DFT results

SnNbRh$_2$ [I4/mmm] by r²SCAN -> volume per atom 16.1 Å³/atom
SnZn$_3$Sc$_4$ [R$\bar{3}$m] by r²SCAN -> ε″ (interband, 3 eV) 14, ε″ (interband, 5 eV) 8.2